Computed values

1. Si dangling bond (backed by two O and one Si) with added CH3 near the interface of SiO2 on Si0.75Ge0.25(110) strained to Si, at a depth of 1.4 Å in amorphous SiO2 from interface 1: DFT-r2SCAN (remark: one site in one model; shallow levels aren't counted; a lower structure may be missing) stable charge across the gap of Si0.75Ge0.25 0.00 e